DFT results

formula & symmetry & functional & remark & E − E(Pmmm) [meV/atom] \\
\hline
monoclinic AgKO2 & C2/c & CAM-B3LYP & doubtful: it includes the strain energy of another functional's geometry & -3.46 \\